Computed values

When LiO2Br (P42/ncm) (+2.4% biaxial strain in the (001) plane) is calculated with HSE06+BSE, the binding energy of the first direct exciton is 1.619 eV.
We ran PBEsol+D3(BJ) on ordered Hg0.75Zn0.25Te (Pmm2, no. 25) and found that its theoretical bandgap is 0.0 eV.